compound & symmetry & case & theory & remark & result \\
\hline
zinc-blende GaAs & F-43m & O on As's site next to Si on Ga's site, charge -1, spin 1/2, about Cs symmetry, nucleus: Ga with 3 As at 2.53 to 2.69 Å and 1 Ga at 2.84 Å, with the most spin, mean of 2 alike & DD-PBE0 on HSE06 geometries & this charge is never the stable one & Voronoi spin population of the atom 0.177 electrons \\
α-GaN & - & Li at an interstitial site next to a Fe-for-Ga substitution, charge +1, spin 5/2, about Cs symmetry, nucleus: Fe with 4 N at 1.96 to 1.99 Å, part of the defect and with the most spin & HSE06 hybrid DFT & - & Voronoi spin population of the atom 4.141 electrons; net s-electron spin within the atom's projector augmented-wave sphere 0.017 electrons; l = 1 component of the spin population in the atom's PAW sphere 0.089 electrons; atomic d spin population ρd (PAW sphere) 3.943 electrons \\